Computed values

When GaTi (P4/mmm, no. 123) is calculated with LDA (remark: doubtful), the density of states N(E) averaged over approximately EF ± 0.2 eV is 0.875 states/eV per atom.

When blue gold (In₂Au) ([110] axis strained uniaxially by +0.75%) is calculated with PBEsol, the density of states N(E) averaged over approximately EF ± 0.2 eV is 0.344 states/eV per atom, the mean Fermi speed is 11.57 10⁵ m/s, the E(ε) − E(0) is 0.039 meV atom⁻¹ and the uniaxial stress σ (positive in tension) is 0.259 GPa.

We ran PBEsol on TiWRuC (P-6m2) and found that its density of states N(E) averaged over approximately EF ± 0.2 eV is 0.525 states/eV per atom, its Voigt–Reuss–Hill shear modulus is 105.9 GPa, its Young's modulus (Voigt–Reuss–Hill average) is 281.7 GPa, its elastic constant C11 is 458.9 GPa, its elastic constant C12 is 185.7 GPa and its elastic constant C13 is 174.9 GPa.

We ran WC on A15 IrV₃ ((111) in-plane biaxial strain of +2.4%) and found that its density of states N(E) averaged over approximately EF ± 0.2 eV is 0.711 states/eV per atom.

We ran LDA on MgHfZn (I4mm) and found that its density of states N(E) averaged over approximately EF ± 0.2 eV is 0.591 states/eV per atom and its mean Fermi speed is 4.566 10⁵ m/s.

When ordered Sr₀.₅Ca₀.₅Ir₂Ge₂ (Cmmm, no. 65) ((001) in-plane biaxial strain of +1.5%) is calculated with PBEsol, the density of states N(E) averaged over approximately EF ± 0.2 eV is 0.275 states/eV per atom, the E(ε) − E(0) is 6.269 meV atom⁻¹ and the avg. in-plane stress (+ = tension) is 3.593 GPa.

When InIrMn₂ (F4̄3m, no. 216) is calculated with r²SCAN (remark: not the ground state), the density of states N(E) averaged over approximately EF ± 0.2 eV is 0.283 states/eV per atom, the mean Fermi speed is 6.329 10⁵ m/s, the spin polarisation near the Fermi level is 42.33 % and the maximum spin magnetic moment on a single atom is 4.101 Bohr magnetons.

When Ba₂N (P4/nmm, no. 129) is calculated with r²SCAN, the density of states N(E) averaged over approximately EF ± 0.2 eV is 0.521 states/eV per atom, the unscreened plasma energy averaged over polarisation directions is 2.314 eV, the intraband plasma frequency ωp (E ∥ ab) is 2.783 eV, the ħω_p,c is 0.765 eV, the orientationally averaged ρλ figure of merit is 41.68 10⁻¹⁶ Ω m² and the ρλ figure of merit for basal-plane transport is 28.85 10⁻¹⁶ Ω m².

When ordered Al₀.₇₅In₀.₂₅Se (Pm3̄m, no. 221) is calculated with LDA (remark: doubtful), the density of states N(E) averaged over approximately EF ± 0.2 eV is 0.497 states/eV per atom.

When ZnY3N (Pmmm) is calculated with WC, the density of states N(E) averaged over approximately EF ± 0.2 eV is 0.739 states/eV per atom.

When Co2HfSi2 (I4/mmm) (-2% biaxial strain in the (110) plane) is calculated with HLE17, the density of states N(E) averaged over approximately EF ± 0.2 eV is 0.570 states/eV per atom.

When L12 Ni3Ge (Pm-3m) (+1.6% uniaxial strain along [111], other dimensions held) is calculated with r²SCAN, the density of states N(E) averaged over approximately EF ± 0.2 eV is 0.596 states/eV per atom, the mean Fermi speed is 1.497 10⁵ m/s, the E(ε) − E(0) is 3.181 meV atom⁻¹ and the uniaxial stress σ (positive in tension) is 5.598 GPa.